DFT results

Within r2SCAN, Mo (Im-3m) (under uniaxial strain perpendicular to (111), in-plane lattice parameters fixed) (remark: past the first instability in r2SCAN) is found to have an in-plane normal stress (along [1-10], at the highest stress, positive in tension) of 30.4 GPa, an in-plane normal stress (perpendicular to [1-10] in the plane, at the highest stress, positive in tension) of 30.4 GPa, a shortest Mo-Mo distance (among the unstrained crystal's neighbours, at the highest stress) of 2.84 Å and a longest Mo-Mo distance (among the unstrained crystal's neighbours, at the highest stress) of 3.63 Å.